Calculated properties

## Ge_BV_N centre in freestanding single-layer hexagonal BN
dielectric-dependent range-separated hybrid r²SCAN results
remark: a charge is only barely stable; such values missed their lab check
(+2/+1) level relative to the valence band maximum: 0.06 eV
(+2/+1) charge transition level relative to the vacuum level: -7.79 eV

## amorphous In-Ga-Zn oxide (In:Ga:Zn = 10:1:1), In atom (bonded to 6 O; 3.63 Å from the defect) at an O vacancy (charge 0; the missing O was bonded to 3 In; nearest metals In at 1.8 Å, In at 1.8 Å, In at 3.0 Å, In at 3.2 Å and In at 3.5 Å)
r2SCAN results
remark: such values missed their lab check, which had only other elements; a learned potential made the glass
C_Q (e²qQ/h) of ¹¹⁵In: 118 MHz
quadrupolar asymmetry parameter ηQ: 0.83

## ZrO₂:Yb (Pca2₁, 12.5% cation-site substitution, 3.12% of O sites vacant for charge balance), 0 GPa, Zr₂₈Yb₄O₆₂ quasirandom supercell, single configuration, single domain, 1-axis on the long axis, 3-axis on the polarization vector as defined from cubic fluorite
LDA results
remark: not checked against measurements; the polar phase is strongly distorted; the atoms moved further after the cell was relaxed, which leaves some stress
piezoelectric modulus e31: 2.92 C/m²
piezoelectric modulus e32: -1.28 C/m²
piezoelectric modulus e15: 0.11 C/m²
piezoelectric modulus e24: 1.21 C/m²

## alpha-quartz GeO2 (P3121), vacancy of O, in its lowest form at each charge
DD-r²SCAN results
remark: not checked against measurements
P_min (q = +2, EF at VBM), lowest principal value of the elastic dipole tensor Pij (P > 0 for expansion): -12.6 eV
P2 (principal elastic dipole components ordered P1 ≤ P2 ≤ P3, positive = expansive), q = +2, EF = E_VBM: -0.6 eV
highest elastic dipole principal value for the defect with charge +2, Fermi level at the top of the valence band (expansion positive): 3.1 eV

## H/Si(110) at a coverage of one H on every top-layer Si atom, etch step (*Si)(*SiH)2SiH + HCl(g) → (*SiH)2SiHCl + *SiH (HCl breaking the Si-Si back bond), computational cell spanning 1.25 nm² in the surface plane
HSE06-D3(BJ)//r²SCAN+rVV10 with a ωB97M-V cluster correction results
remark: not checked against measurements
pre-reaction adsorption energy (negative = favorable): -0.14 eV
E(product) − E(separated reactants): -0.45 eV

## bare Pt(111), ordered monolayer of the thiol C12H26S (R-SH → RS* + ½ H2, R = dodecyl), 5 molecules per nm², 1 per cell
BEEF-vdW on rev-vdW-DF2 geometries results
remark: this kind of calculation missed its lab check; such changes were mostly too negative
work function difference (coated minus uncoated): -2.18 eV

## clean monoclinic HfO₂(-111) surface, N atom (bonded to 2 C and Hf, and to Hf of the surface; N-C 1.47 Å, N-Hf 2.28 Å, N-surface Hf 2.29 Å) of intact adsorbed HfCp(NMe2)3, coverage 0.76 × 10¹⁴ cm⁻²
PBEsol ΔSCF on r²SCAN+rVV10 geometries results
remark: not checked against measurements
BE(N 1s) − BE(N 1s of N bound to 2 C and one Hf in gas-phase HfCp(NMe2)3): -0.03 eV

## ordered In₀.₁₂₅Al₀.₈₇₅N (Cm), interstitial Mg atom, ordered structure, atoms exchanged with the bulk elements
r²SCAN with HSE06 band edges results
remark: a lower state may be missing; not checked against measurements
formation energy with the Fermi level at midgap: 2.47 eV
lowest-formation-energy charge state at midgap: 2 e

## the reaction Rh(EtCp)* + O* → Rh* + cyclo[C(CH2CH3)(O)CHCHCHCH]* on Rh(211)
r²SCAN+rVV10//rev-vdW-DF2 results
remark: this method puts whole depositions too far uphill; the slab's lower magnetic state isn't used
reaction energy E_rxn, non-interacting separate adsorbates: 1.14 eV

## clean RuAl(110) slab, Hf atom (bonded to 3 N and C, and to Ru and Al of the surface) of intact adsorbed HfCp(NMe2)3, coverage 1.00 × 10¹⁴ cm⁻²
r²SCAN+rVV10 results
remark: partly dissociated, with a bond stretched by over 18%; at best metastable, as a reacted form is lower
shortest Hf–N bond length: 2.09 Å
distance from Hf to its farthest bonded N neighbor: 2.15 Å
hafnium–carbon bond length: 2.28 Å
interatomic distance of the Hf-Ru bond (adsorbate to substrate): 2.86 Å
interatomic distance of the Hf-Al bond (adsorbate to substrate): 2.94 Å
vertical offset Δz from the highest non-H atom of the pre-adsorption surface: 2.6 Å

## NH₂/NH-terminated amorphous Si₃N₄ (4.3 NH₂/nm², 4.3 NH/nm²), reaction [C7H5O2]* + Ru(tmm)(CO)3 → [C7H5O2]Ru(tmm)(CO)2* + CO (Ru(tmm)(CO)3 = tricarbonyl(trimethylenemethane)ruthenium) at a full inhibitor layer of benzoic acid (bound by PhCOOH + NH2* → C7H5O2* + NH3; 4.3 per nm²), less one molecule per cell,, 10 Pa gas pressure, 1.16 nm² cell
transition-state theory on ωB97M-V//r²SCAN+rVV10 results
remark: not checked against measurements; its edge-sharing tetrahedra may be unusually reactive; one patch of a glass that a learned potential made; the slab has a lower form; with estimated vibrations
Arrhenius activation energy of the reaction from the adsorbed state at 250 °C: 1.67 eV
log10 k_fwd (k_fwd in s⁻¹, adsorbed reactant) at 250 °C: -2.6
log10(k_−1/s⁻¹) for the reverse step at 250 °C: 9.9
log10 of the probability of reaction per gas-surface collision at 250 °C: -15.0

## SiO₂ (amorphous, dried, strained and exposed Si, free OH: 1.4/nm²), C atom (in C9H17N2Zr; bonded to H, 2 C and Zr; one of 5 alike) of reacted ZrCp(NMe2)3 (split into C9H17N2Zr (on O) and C2H6N (on Si)), coverage 0.69 × 10¹⁴ cm⁻²
HSE06 ΔSCF on r²SCAN+rVV10 geometries results
remark: its lab check passed, but had no case like this; one small patch, and a learned potential made the glass; the surface is metastable, as it has a lower form; other products may be lower
carbon 1s ionisation energy referred to the adsorbate-free surface's vacuum level after calibration against a single measured line: 289.96 eV

## reaction RuSi(s) + SiH2Cl2(g) → 1/2 Ru2Si3(s) + 1/2 SiCl4(g) + H2(g)
optB88-vdW//rev-vdW-DF2 results
remark: not checked against measurements
reaction energy without zero-point or thermal corrections: -0.39 eV
reaction free energy at 200 °C with each gas at 1 bar: -0.56 eV
reaction free energy at 300 °C with each gas at 1 bar: -0.59 eV
reaction free energy at 400 °C with each gas at 1 bar: -0.62 eV

## zincblende cadmium sulphide, Sb substituting for S
r2SCAN results
shortest Sb–S separation, defect charge +5: 2.45 Å
displacement of Sb from the lattice site in charge state +5: 2.05 Å
shortest Sb–S separation, defect charge +3: 2.51 Å
displacement of Sb from the lattice site in charge state +3: 1.48 Å
shortest Sb–Cd separation, defect charge 0: 2.68 Å
displacement of Sb from the lattice site in charge state 0: 0.03 Å

## added La atom in a-Ta₃₆Si₁₄N₅₀, inserted into the largest voids, then relaxed, average over sites
r2SCAN results
remark: a learned potential made the glass
Bader charge of La at the transition state of the easiest hop: 1.68 e
volume enclosed by the zero-flux surfaces around La at the lowest-barrier hop's saddle point: 18.7 Å³
La magnetic moment at the saddle point of the easiest hop: 0.0 Bohr magnetons
closest-atom distance from La at the transition state of the lowest-barrier diffusion hop: 2.30 Å

## MoP (P-6m2), free-standing 1.68 nm thick (10-10) film, 12 atomic layers, unlike faces with the top one P-terminated
PBEsol on rescaled r²SCAN geometries results
remark: not checked against measurements
energy ΔE above the bulk crystalline phase (T = 0 K): 0.256 eV per atom
(E − E_bulk)/A at 0 K (A the nominal surface area): 2.43 J m⁻²